First-principles data

elementary step *Al(C2H5)(acac) → *Al(C2H5) + *acac on the Al/Ru termination of RuAl(110), acac: acetylacetonate
functional: harmonic transition-state theory on optB88-vdW//rev-vdW-DF2
remark: the same calculation in rev-vdW-DF2 missed its lab check on barriers; DFT didn't follow the whole path
log₁₀ of the forward rate constant k_f (s⁻¹) at 200 °C: 4.8
log₁₀ of the forward rate constant k_f (s⁻¹) at 300 °C: 6.5
log₁₀ of the forward rate constant k_f (s⁻¹) at 400 °C: 7.6
log10 of the reverse rate coefficient in s⁻¹ per surface site at 300 °C, for unit coverages of the reacting species: 11.1

aqueous oxidation of the Si-H bond of SiH2(CH3)-H (a cluster model of hydrogen-rich SiC or SiCO) by HO2⁻, reactants plus 3 explicit H2O, etchant conc. 1 M, multistep oxidative route
functional: ωB97M-V/C-PCM//B3LYP-D4
remark: this method missed its lab check
ΔG‡ at 25 °C (maximum rise in G from the reactants or any prior minimum): 81.1 kJ mol⁻¹
common logarithm of the transition-state theory (TST) rate per bond per second in 1 molar etchant at 25 °C: -1.4

(0001) surface of β-Si3N4 bearing 6.0 NH2 and 6.0 NH per square nanometer, band of the scissor of NH2 bonded to Hf (mixed with the scissor of NH2 bonded to Hf and Si; 2 modes per cell) at the reacting site after the step N-HfCl2(NH2)* + NH3 → N-HfCl(NH2)2* + HCl (earlier: HfCl4 binds at N-H and loses Cl as HCl, then NH3 replaces the grafted group's Cl with NH2, releasing HCl), cell area 1.5 nm²
functional: rev-vdW-DF2
remark: such values missed their lab check in r2SCAN+rVV10; the product may have lower forms
harmonic band position averaged over modes with intensities as weights: 1498 cm⁻¹

amorphous oxide of Ga and Zn in the atomic ratio 5:1, O atom (bonded to 3 Ga; 4.00 Å from the defect) at interstitial H (charge -1; as a hydroxyl; nearest metals Zn at 2.3 Å, Ga at 2.3 Å, Ga at 2.4 Å, Ga at 2.7 Å and Ga at 3.0 Å)
functional: r2SCAN
remark: such values missed their lab check; a learned potential made the glass; metals trap two of the electrons; includes a lasting rearrangement of the glass
¹⁷O quadrupolar coupling constant C_Q: 5.62 MHz
quadrupolar asymmetry: 0.10

Mg at the (20-21)[1-210] symmetric tilt grain boundary in hcp Ru, substituting for Ru, 4.18 solute atoms per nm²
functional: r2SCAN
d_min(Mg-Ru): 2.70 angstrom
shortest magnesium-magnesium distance: 2.70 angstrom
Bader charge on the magnesium solute: 1.56 e
grain boundary expansion relative to the clean boundary, measured along the boundary normal: 0.10 angstrom

BN (F-43m), C on N's site next to C on N's site, charge -1, spin 1/2, about C2v symmetry, nucleus: C with 4 B at 1.56 to 1.62 Å, part of the defect and with the most spin, mean of 2 alike
functional: HSE06
carbon-13 contact hyperfine coupling: 32.0 MHz
b(¹³C) (where A∥ = a + 2b): 31.0 MHz
Voronoi atomic spin population ρ: 0.250 electrons
atomic s spin population ρ_s (PAW sphere): 0.010 electrons
spin-up minus spin-down p occupation in the atom's PAW sphere: 0.170 electrons

F transfer from adsorbed SiCl2F to the Si/Ti-terminated C54-TiSi2(131) surface (unit cell with a < b < c) to give SiCl2* and F*
functional: RPBE//rev-vdW-DF2
remark: not checked against measurements
ΔE_rxn (species adsorbed separately): -0.85 eV

the gas-phase ligand exchange MoO2F2 + TiCl4 → MoO2ClF + TiCl3F
functional: r²SCAN-D4//ωB97X-D3(BJ)
remark: not checked against measurements
enthalpy change from reactants to products at 298 K: -23.5 kJ mol⁻¹